Simulation summary

## orthorhombic TmPdZn (space group Pnma, #62)
r2SCAN results
free-carrier plasma energy without interband screening: 4.31 eV
lowest principal unscreened plasma frequency: 3.15 eV
lowest plasmon excitation energy: 13.22 eV
localised surface plasmon Q factor (−ε_1/ε_2) for 633 nm light: 0.42
percentage of solar radiation absorbed by an opaque slab: 38 %
light transmittance τ_v of a 10 nm layer: 30 %

## cubic PdInBi (space group F4̄3m, #216)
r2SCAN results
free-carrier plasma energy without interband screening: 6.02 eV
lowest plasmon excitation energy: 11.82 eV
localised surface plasmon Q factor (−ε_1/ε_2) for 633 nm light: 0.49
percentage of solar radiation absorbed by an opaque slab: 33 %
light transmittance τ_v of a 10 nm layer: 22 %
mean ε2 over 800–2500 nm (interband only, no Drude term): 32

## tetragonal In₂BiSe (space group I4₁/amd, #141)
r2SCAN+rVV10 results
free-carrier plasma energy without interband screening: 5.16 eV
lowest principal unscreened plasma frequency: 4.76 eV
lowest plasmon excitation energy: 13.91 eV
percentage of solar radiation absorbed by an opaque slab: 41 %
light transmittance τ_v of a 10 nm layer: 18 %
hyperbolic bandwidth: 0.00 eV

## orthorhombic Ni₂HfGe (space group Cmcm, #63)
r2SCAN results
free-carrier plasma energy without interband screening: 3.96 eV
lowest principal unscreened plasma frequency: 2.61 eV
lowest plasmon excitation energy: 18.33 eV
percentage of solar radiation absorbed by an opaque slab: 45 %
light transmittance τ_v of a 10 nm layer: 21 %
hyperbolic bandwidth: 0.00 eV

## monoclinic MgIn₄Sn (space group C2/c, #15)
r2SCAN results
free-carrier plasma energy without interband screening: 6.64 eV
lowest principal unscreened plasma frequency: 6.42 eV
lowest plasmon excitation energy: 11.62 eV
localised surface plasmon Q factor (−ε_1/ε_2) for 633 nm light: 1.9
percentage of solar radiation absorbed by an opaque slab: 13 %
light transmittance τ_v of a 10 nm layer: 13 %

## Y2NiRuZn (space group Imm2)
r2SCAN results
free-carrier plasma energy without interband screening: 3.51 eV
lowest principal unscreened plasma frequency: 3.14 eV
lowest plasmon excitation energy: 13.05 eV
percentage of solar radiation absorbed by an opaque slab: 42 %
light transmittance τ_v of a 10 nm layer: 23 %
hyperbolic bandwidth: 0.00 eV

## Sr3Pt2Sn4 (space group C2/m)
r2SCAN results
free-carrier plasma energy without interband screening: 2.40 eV
lowest principal unscreened plasma frequency: 2.01 eV
lowest plasmon excitation energy: 12.31 eV
percentage of solar radiation absorbed by an opaque slab: 48 %
light transmittance τ_v of a 10 nm layer: 22 %
hyperbolic bandwidth: 0.00 eV

## monoclinic Zr₂ZnSb (space group P2₁/m, #11)
r2SCAN results
free-carrier plasma energy without interband screening: 3.42 eV
lowest principal unscreened plasma frequency: 2.56 eV
lowest plasmon excitation energy: 16.39 eV
percentage of solar radiation absorbed by an opaque slab: 50 %
light transmittance τ_v of a 10 nm layer: 28 %
hyperbolic bandwidth: 0.00 eV

## hexagonal La₆CoGa₂ (space group P6̄2m, #189)
r2SCAN results
free-carrier plasma energy without interband screening: 2.41 eV
lowest principal unscreened plasma frequency: 1.99 eV
lowest plasmon excitation energy: 10.82 eV
localised surface plasmon Q factor (−ε_1/ε_2) for 633 nm light: 0.35
percentage of solar radiation absorbed by an opaque slab: 33 %
light transmittance τ_v of a 10 nm layer: 20 %

## orthorhombic Sr₄InAl₃ (space group Pmm2, #25)
r2SCAN results
free-carrier plasma energy without interband screening: 2.77 eV
lowest principal unscreened plasma frequency: 1.70 eV
lowest plasmon excitation energy: 10.05 eV
localised surface plasmon Q factor (−ε_1/ε_2) for 633 nm light: 0.11
percentage of solar radiation absorbed by an opaque slab: 51 %
light transmittance τ_v of a 10 nm layer: 39 %

## tetragonal NbPd₉Al₂ (space group P4/mmm, #123)
r2SCAN results
free-carrier plasma energy without interband screening: 3.04 eV
lowest principal unscreened plasma frequency: 2.54 eV
percentage of solar radiation absorbed by an opaque slab: 38 %
light transmittance τ_v of a 10 nm layer: 13 %
hyperbolic bandwidth: 0.00 eV
mean ε2 over 800–2500 nm (interband only, no Drude term): 38

## monoclinic Ti₃ZnC (space group C2/m, #12)
r2SCAN results
free-carrier plasma energy without interband screening: 2.11 eV
lowest principal unscreened plasma frequency: 1.79 eV
lowest plasmon excitation energy: 16.42 eV
percentage of solar radiation absorbed by an opaque slab: 47 %
light transmittance τ_v of a 10 nm layer: 26 %
hyperbolic bandwidth: 0.00 eV

## rhombohedral LaYTe₂ (space group R3m, #160)
r2SCAN+rVV10 results
free-carrier plasma energy without interband screening: 1.93 eV
lowest principal unscreened plasma frequency: 1.63 eV
lowest plasmon excitation energy: 14.94 eV
percentage of solar radiation absorbed by an opaque slab: 55 %
light transmittance τ_v of a 10 nm layer: 67 %
hyperbolic bandwidth: 0.00 eV

## tetragonal Sr₂CaPt₂ (space group P4/mbm, #127)
r2SCAN results
free-carrier plasma energy without interband screening: 1.59 eV
lowest principal unscreened plasma frequency: 1.50 eV
lowest plasmon excitation energy: 7.56 eV
percentage of solar radiation absorbed by an opaque slab: 50 %
light transmittance τ_v of a 10 nm layer: 34 %
hyperbolic bandwidth: 0.00 eV

## Hf5ZnSn3 (space group P63/mcm)
r2SCAN results
free-carrier plasma energy without interband screening: 3.05 eV
lowest principal unscreened plasma frequency: 2.15 eV
lowest plasmon excitation energy: 16.87 eV
percentage of solar radiation absorbed by an opaque slab: 48 %
light transmittance τ_v of a 10 nm layer: 25 %
hyperbolic bandwidth: 0.00 eV

## tetragonal La₅SbSe₄ (space group I4/mmm, #139)
r2SCAN+rVV10 results
free-carrier plasma energy without interband screening: 4.41 eV
lowest principal unscreened plasma frequency: 4.13 eV
lowest plasmon excitation energy: 11.34 eV
percentage of solar radiation absorbed by an opaque slab: 54 %
light transmittance τ_v of a 10 nm layer: 64 %
hyperbolic bandwidth: 0.00 eV

## tetragonal HfFeIr₄Zn₂ (space group P4/mmm, #123)
r2SCAN results
free-carrier plasma energy without interband screening: 3.63 eV
lowest principal unscreened plasma frequency: 3.53 eV
lowest plasmon excitation energy: 15.12 eV
percentage of solar radiation absorbed by an opaque slab: 46 %
light transmittance τ_v of a 10 nm layer: 17 %
hyperbolic bandwidth: 0.00 eV

## cubic YZr₇ (space group Fm3̄m, #225)
r2SCAN results
free-carrier plasma energy without interband screening: 5.57 eV
lowest plasmon excitation energy: 7.94 eV
localised surface plasmon Q factor (−ε_1/ε_2) for 633 nm light: 0.30
percentage of solar radiation absorbed by an opaque slab: 36 %
light transmittance τ_v of a 10 nm layer: 26 %
mean ε2 over 800–2500 nm (interband only, no Drude term): 34

## orthorhombic La₄RuPt₂ (space group Pbam, #55)
r2SCAN results
free-carrier plasma energy without interband screening: 2.45 eV
lowest principal unscreened plasma frequency: 2.40 eV
lowest plasmon excitation energy: 11.01 eV
percentage of solar radiation absorbed by an opaque slab: 47 %
light transmittance τ_v of a 10 nm layer: 29 %
hyperbolic bandwidth: 0.00 eV

## triclinic CoTe₂I (space group P1̄, #2)
r2SCAN+rVV10 results
free-carrier plasma energy without interband screening: 2.83 eV
lowest principal unscreened plasma frequency: 1.31 eV
lowest plasmon excitation energy: 18.72 eV
percentage of solar radiation absorbed by an opaque slab: 52 %
light transmittance τ_v of a 10 nm layer: 29 %
hyperbolic bandwidth: 0.00 eV

## trigonal LiYPt₂Ga₂ (space group P3̄m1, #164)
r2SCAN results
free-carrier plasma energy without interband screening: 6.00 eV
lowest principal unscreened plasma frequency: 5.29 eV
lowest plasmon excitation energy: 6.89 eV
localised surface plasmon Q factor (−ε_1/ε_2) for 633 nm light: 0.40
percentage of solar radiation absorbed by an opaque slab: 33 %
light transmittance τ_v of a 10 nm layer: 35 %

## Ir2Si3 (space group P63/mmc)
r2SCAN results
free-carrier plasma energy without interband screening: 5.83 eV
lowest principal unscreened plasma frequency: 4.25 eV
lowest plasmon excitation energy: 22.16 eV
localised surface plasmon Q factor (−ε_1/ε_2) for 633 nm light: 0.03
percentage of solar radiation absorbed by an opaque slab: 43 %
light transmittance τ_v of a 10 nm layer: 33 %

## orthorhombic Ca₃Au₂In₉ (space group Immm, #71)
r2SCAN results
free-carrier plasma energy without interband screening: 4.10 eV
lowest principal unscreened plasma frequency: 3.71 eV
lowest plasmon excitation energy: 11.59 eV
localised surface plasmon Q factor (−ε_1/ε_2) for 633 nm light: 0.32
percentage of solar radiation absorbed by an opaque slab: 33 %
light transmittance τ_v of a 10 nm layer: 16 %

## Sc4Ag2ZnIn (space group R-3m)
r2SCAN results
free-carrier plasma energy without interband screening: 3.89 eV
lowest plasmon excitation energy: 12.24 eV
percentage of solar radiation absorbed by an opaque slab: 49 %
light transmittance τ_v of a 10 nm layer: 35 %
hyperbolic bandwidth: 0.00 eV
mean ε2 over 800–2500 nm (interband only, no Drude term): 13